| Crystal | Method | Remark | Log10 of an upper bound on the high-pressure rate constant in s⁻¹ (200 °C) |
|---|---|---|---|
| the gas-phase reaction [GaH2(NMe2)]2 → 2 GaH2(NMe2) | a collision-limit estimate on PBE0-D3(BJ) | not checked against measurements | -0.5 |